DFT results

[PBE0-D3(BJ)] gas-phase reaction Zr(OH) → Zr + OH: r(Zr-O), leaving ligand, reactant geometry = 1.857 angstrom, total Mayer-Wiberg bond order to the leaving ligand = 1.32, relaxed force constant of the dissociating bond = 471 N/m, net charge on the dissociating ligand in the undissociated reactant from Bader analysis = -0.65 e, De to unrelaxed fragments = 511 kJ mol⁻¹
[PBE0-D3(BJ)] gas-phase reaction Zr(OMe)3(OtBu) → Zr(OMe)3 + OtBu: r(Zr-O), leaving ligand, reactant geometry = 1.923 angstrom, total Mayer-Wiberg bond order to the leaving ligand = 0.96, relaxed force constant of the dissociating bond = 374 N/m, net charge on the dissociating ligand in the undissociated reactant from Bader analysis = -0.66 e, De to unrelaxed fragments = 504 kJ mol⁻¹
[PBE0-D3(BJ)] the gas-phase reaction Zr(CF3)(OMe)3 → Zr(CF3)(OMe)2 + OMe: r(Zr-O), leaving ligand, reactant geometry = 1.906 angstrom, total Mayer-Wiberg bond order to the leaving ligand = 1.03, relaxed force constant of the dissociating bond = 402 N/m, net charge on the dissociating ligand in the undissociated reactant from Bader analysis = -0.62 e, De to unrelaxed fragments = 514 kJ mol⁻¹
[PBE0-D3(BJ)] gas-phase reaction ZrCl(OMe)3 → ZrCl(OMe)2 + OMe: r(Zr-O), leaving ligand, reactant geometry = 1.906 angstrom, total Mayer-Wiberg bond order to the leaving ligand = 1.01, relaxed force constant of the dissociating bond = 403 N/m, net charge on the dissociating ligand in the undissociated reactant from Bader analysis = -0.63 e, De to unrelaxed fragments = 501 kJ mol⁻¹